DFT results

Ta on the In site (6-fold site) in Pt2In3 [P-3m1] (substitution level 1/18) was studied in r²SCAN, where its unit-cell edge length a equals 4.561 Å, its lattice parameter c equals 5.574 Å, its mean distance between the dopant and its 6 nearest neighbours equals 2.682 Å and its relative change in mean atomic volume equals -0.195 %.